potassium silver uranium chloride K2AgUCl8 (P2/m, No. 10) / r2SCAN+U / U magnetic moment: 1.12 Bohr magnetons
intermetallic Ti2VZn (P4/mmm, No. 123) / r2SCAN meta-GGA / V magnetic moment: 2.07 Bohr magnetons